Formula	Case	Method	Remark	Smallest of the three pseudocubic lattice parameters [angstrom]	bpc (apc ≤ bpc ≤ cpc) [angstrom]	Longest pseudocubic lattice parameter [angstrom]
Al:ZrO₂ in the antipolar Pbca phase, 6.25 cation% Al, with compensating V_O on 1.56% of O sites	clamped to the polar phase's (001) plane at 0% biaxial strain, in its own lowest orientation, one quasi-random Zr30Al2O63 cell	r2SCAN meta-GGA	not checked against measurements	5.029	5.054	5.276